Simulation summary

We ran rev-vdW-DF2 on adsorbed cyclo[C(C(CH)(CH3))CHCHC(CH3)(O)CHCH] on the Ru(10-11) surface and found that its Bader net charge Q_ads is -1.28 e, its ΔΦ_ads at an area of 1.59 nm² per adsorbate is -0.87 eV and its highest harmonic vibrational frequency of the adsorbate is 3034 cm-1.